the intrinsic stacking fault on (111) in a random zinc-blende CdTe0.833Se0.167 alloy, without segregation
functional: PBEsol on r²SCAN geometries
remark: the same calculation in r2SCAN missed its lab check
fault energy: 10.1 mJ/m²

a-HfO2-coated MoS2 monolayer, Hf atom (bonded to 8 O at 2.06 to 2.30 Å; 5.6 Å into the amorphous HfO2 from the interface) in a stack
functional: HSE06 on HSE06+D3(BJ) geometries
remark: one small model of the interface
IAO atomic charge of hafnium in the electronic ground state: 1.53 e

amorphous In-Ga-Zn oxide (In:Ga:Zn = 3:2:1), O atom (bonded to 2 In and 1 Zn; 3.55 Å from the defect) at interstitial H (charge -1; as a hydroxyl; nearest metals Ga at 2.4 Å, Zn at 2.6 Å, In at 2.7 Å, Ga at 2.8 Å and In at 2.9 Å)
functional: LAK on r²SCAN geometries
remark: such values missed their lab check; a learned potential made the glass; it may ionize in a larger cell; metals trap two of the electrons, and in HSE06 such forms are almost never as stable as charge +1
¹⁷O quadrupolar coupling constant C_Q: 5.13 MHz

zinc-blende GeSi [F-43m], Se on Ge's site, ordered model, charge +1, 1 unpaired electron, no free-carrier scattering, 1e20 defects/cm³
functional: HSE06 (partly with r²SCAN force constants) + T-matrix and Boltzmann transport
remark: the same calculation in r2SCAN missed its lab check on dopants that give free carriers; leaves out scattering by the defect's spin or reorientation; from a small supercell, whose images affect the defect strongly; the real, disordered material conducts heat much less well
average rate of phonon scattering by defects at 0.5 THz from bond-stiffness changes alone: 0.089 ns⁻¹
average rate of phonon scattering by defects at 1 THz from bond-stiffness changes alone: 1.7 ns⁻¹
average rate of phonon scattering by defects at 1.5 THz from bond-stiffness changes alone: 13 ns⁻¹
average rate of phonon scattering by defects at 2 THz from bond-stiffness changes alone: 82 ns⁻¹
average rate of phonon scattering by defects at 3 THz from bond-stiffness changes alone: 68 ns⁻¹
average rate of phonon scattering by defects at 4 THz from bond-stiffness changes alone: 39 ns⁻¹

parallel heterobilayer of HfS2 on GaS with AbbA CaB stacking, sites labeled bottom to top, uppercase for anions and lowercase for cations, strained to the same lattice parameter
functional: optB86b-vdW
remark: not checked against measurements; sensitive to the choice of valence shells
E_rel vs. AbbA BcA stacking: 11.35 meV per unit cell
interlayer spacing d (between the facing atomic planes): 3.100 Å

monoclinic HfO2 [P21/c], bismuth replacing hafnium (Bi(Hf))
functional: DFT-HSE06
remark: spin-orbit coupling matters here, and is left out; the host's gap may be too narrow; this method missed its lab check
E(+/-) - E_VBM: 2.03 eV
E_CBM - E(+/-): 3.66 eV

pristine Co(0001), Si atom (bonded to N and 3 C) of intact adsorbed SiMe3(NMe2), areal coverage of 1.19 per square nanometer
functional: r²SCAN on r²SCAN+rVV10 geometries
ground-state QTAIM charge of Si: 2.85 e

ferroelectric orthorhombic (Pca2_1) Hf0.5Zr0.5O2 with 3.12% uncompensated oxygen vacancies (per O site), (111) thin film under +2% biaxial strain, one quasirandom Hf16Zr16O62 supercell
functional: DFT (LDA)
remark: not checked against measurements
a-axis lattice parameter: 5.241 Å
lattice parameter b: 5.043 Å
c lattice parameter: 5.025 Å